| compound | symmetry | case | method | remark | (2−/3−) level relative to the valence band maximum [eV] |
|---|---|---|---|---|---|
| alpha-Si3N4 | P31c | Ir on Si's site, on the 6c site with 4 N neighbours at a mean 1.74 Å | G0W0 from r2SCAN + r2SCAN relaxation energies | spin-orbit coupling matters here, and is left out; less sure for a partly filled d or f shell; an unsure finite-size correction; a charge may not be stable; the host's gap may be too narrow; not converged with the cell's size; not checked against measurements | 4.79 |